Simulation summary

formula, space group, system, method, remark, result
TiSiO4, "Cmmm, no. 65", "(100) facet, 9.4 Å thick layer", GGA-PBE, -, ionization potential (IP) 7.4 eV
wurtzite CdTe, "P6_3mc, no. 186", "(10-10) facet, 11.9 Å thick layer", DFT-LDA, doubtful: it includes the strain energy of another functional's geometry, surface energy σ 0.3 J m⁻²
MgCd, Pmma, "(110) surface, 6.9 Å film", GGA-PBE, -, average nearest-neighbor distance 3.029 Å; film thickness t from the outermost nuclear positions 5.617 Å; minimum interatomic distance 3.020 Å
Zn6SeS2Te3, "P31m, no. 157", -, Stillinger-Weber (force field), -, B0 90 GPa